DFT results

With DFT-PBE, we obtain for orthorhombic Ga₈CaBa (space group Cmmm, #65) a calculated electronic band gap of 0.00 eV.